First-principles data

substitutional Sb on Si sites at the (103)[010] symmetric tilt grain boundary of C11b-MoSi2, 0.99 nm² per solute atom; DFT (r2SCAN) (remark: not checked against measurements); E_seg,min (from a substitutional site in bulk MoSi2, negative if bound) -0.05 eV